DFT results

4H-carborundum (P6₃mc, hexagonal), nearest-neighbor F_C–Oᵢ pair, in its lowest form at each charge by HSE06 (remark: not checked against measurements) → V_rel (q = +1, E_F = VBM) 9.5 Å³, relaxation volume for q = +1, E_F at the CBM 9.9 Å³, formation energy shift per percent of tensile biaxial (001) strain, q = +1, at E_F = E_V -267 meV/%, dE_f/dε for uniaxial stress ∥ [100] (ε > 0 in tension, q = +1, E_F = E_VBM, min. over orientations) -155 meV/%, max ∂E_form/∂ε for [100] uniaxial stress, tension positive, maximum taken over orientations, charge state q = +1, ε_F = VBM -8 meV/%
monoclinic HfO2 (P21/c), Mg on Hf's site next to a vacancy of O, in its lowest form at each charge by HSE06 (remark: not checked against measurements) → V_rel (q = -1, E_F = VBM) -1.0 Å³, relaxation volume for q = -1, E_F at the CBM -1.1 Å³